According to GGA-PBEsol, Co3 Ru2 (Immm, orthorhombic) has an electronic density of states near the Fermi level (within about 0.2 eV) of 1.305 states/eV per atom, a spin polarization around the Fermi energy of -28.85 %, a G_VRH of 136.4 GPa, a VRH Young's modulus of 347.6 GPa, a highest spin magnetic moment among all atomic sites of 1.471 Bohr magnetons and a Hill-averaged Poisson ratio of 0.274.

At the r²SCAN level, Ru1 V5 W4 (P4/mmm, tetragonal) shows an electronic density of states near the Fermi level (within about 0.2 eV) of 0.548 states/eV per atom.

At the r²SCAN level, the (10-10) surface plane of Ga2 La1 Pd2 Sc1 (P-3m1, trigonal) (11.5 Å thin film) (remark: doubtful) shows an electronic density of states near the Fermi level (within about 0.2 eV) of 0.748 states/eV per atom.

At the rev-vdW-DF2 level, the (100) surface plane of Ag1 Al2 Zr2 (P4/mbm, tetragonal) (16.6 Å thin film) shows an electronic density of states near the Fermi level (within about 0.2 eV) of 0.622 states/eV per atom.